Simulation summary

PET-OMat-S (machine-learned potential) gives Ru2CoPtNi2 (P4mm) an incompressibility of 219 GPa. PET-MAD-S 1.6 (machine-learned potential) gives RhCu7 (Fm-3m) (+2% biaxial strain in the (001) plane, other dimensions held) a ΔE vs. the undeformed cell of 9.057 meV per atom and an average in-plane stress (tensile positive) of 5.809 GPa. GW (G0W0 from r²SCAN) predicts that HfGeN2O (Cc) (-1.5% biaxial strain in the (001) plane) has a calculated energy gap of 4.9 eV. hybrid DFT (HSE06) predicts that Rb2PbHfSe4 (P2/m) has a mean atomic volume of 30 Å3/atom. WC gives Sc2GeO5 (C2/c) (-2% uniaxial strain along [010]) a mh* (harmonic average over directions) of 2.886 m0. DFT (r2SCAN) predicts that In7NAs6 (R3m) (+0.8% biaxial strain in the (0001) plane) has a cell parameter a of 4.252 Å, a lattice parameter c of 72.04 Å, a D_calc of 5.597 g/cc, a mean NN distance of 2.548 Å, a min. N–1NN distance of 2.165 Å and a longest N bond length in the first coordination shell of 2.165 Å. DFT (r2SCAN) gives C4Cl3CoO4Sn (R3) (remark: doubtful: it includes the strain energy of another functional's geometry) an enthalpy of formation of -0.8 eV atom⁻¹. DFT (r2SCAN) gives NbAl6 (C2/m) (-1.6% uniaxial strain along [001]) a mean atomic volume of 16 Å3/atom. hybrid DFT (HSE06) gives Zr6ZnBi2 (P-62m) a DOS near EF (about ±0.2 eV) of 0.384 states/eV per atom, a Hill shear modulus of 62.99 GPa, an E_Hill of 158.8 GPa, a single-crystal elastic constant C11 of 200.8 GPa, a single-crystal elastic constant C12 of 76.63 GPa and a single-crystal elastic constant C13 of 74.02 GPa. HSE06+D3 gives CIN (Pmmn) a cell parameter a of 4.519 Å, a lattice constant b of 6.546 Å, a lattice parameter c of 5.877 Å, a D_calc of 2.921 g/cc and a mean NN distance of 1.438 Å. MACE-MPA-0 (machine-learned potential) gives Fe3Co4Pd3 (P3m1) an enthalpy of formation of 0.1 eV atom⁻¹. Experiment gives CdTeMoO6 (tetragonal, P-421m) a band gap of 3.59 eV. evGW@r²SCAN predicts that CdTeMoO6 (P2_12_12) has a calculated direct gap Eg,dir of 5.535 eV. TASK gives Hf2SnS5Se (P3m1) (-3% biaxial strain in the (0001) plane) a conduction-band effective mass of 0.48 m0. DFT (r2SCAN) gives Cr3Co (Pm-3n) (-0.8% uniaxial strain along [001]) (remark: doubtful) a mean atomic volume of 11 Å3/atom. DFT-LDA predicts that SnBiSe3 (R-3) (remark: doubtful: the k-points may have missed a band edge, or a crossing of bands) has a calculated direct gap Eg,dir of 0.384 eV. PET-OMat-S (machine-learned potential) gives ZrNiSi3 (Cmmm) a mean atomic volume of 15 Å3/atom. r²SCAN+D3(BJ) predicts that C8H26Al2N4 (P-1) (at 1.5 GPa) has a conduction-band effective mass of 1.05 m0. DFT (PBEsol) gives Ir3Pt4Cu (P4/mmm) (on the lattice of Co3Pt4Cu) a DOS near EF (about ±0.2 eV) of 1.190 states/eV per atom, a Hill shear modulus of 170.5 GPa, an E_Hill of 455.7 GPa, a single-crystal elastic constant C11 of 679.6 GPa, a single-crystal elastic constant C12 of 329.7 GPa and a single-crystal elastic constant C13 of 395.6 GPa. DFT (PBEsol) predicts that BaCuAg2In (I4mm) (-1.5% uniaxial strain along [001]) has a DOS near EF (about ±0.2 eV) of 0.431 states/eV per atom, a ΔE vs. the undeformed cell of 0.526 meV per atom and a uniaxial tensile stress (negative in compression) of -0.567 GPa. SOGGA11 predicts that Hf2TiCrN4 (Imma) (Imma order with 62% unlike pairs) has a DOS near EF (about ±0.4 eV) of 0.447 states/eV per atom, a spin polarisation of the electronic states near the Fermi level of -14.46 % and a maximum local spin moment of 1.301 Bohr magnetons. HISS predicts that LaGa2 (P6/mmm) (-2% uniaxial strain along [1-100]) has a lowest ω_opt(Γ) (< 0 if imaginary) of 73.88 1/cm. DFT (PBEsol) predicts that TaNb2P3 (Immm) (at 3 GPa) has a mean atomic volume of 16 Å3/atom. PET-OMat-S (machine-learned potential) predicts that Mg3Pt2Cd2 (R-3m) (on the lattice of Mg3Pt2In2) has a Hill shear modulus of 14.37 GPa, an E_Hill of 40.62 GPa, a single-crystal elastic constant C11 of 123.7 GPa, a single-crystal elastic constant C12 of 101.6 GPa, a single-crystal elastic constant C13 of 49.52 GPa and a single-crystal elastic constant C33 of 91.00 GPa. DFT (r2SCAN) gives Ba2YZrO6 (C2/m) (at 20 GPa) (remark: doubtful: the average over energy may be far from the value at the Fermi level itself, and can even change the other way) a DOS near EF (about ±0.2 eV) of 1.021 states/eV per atom.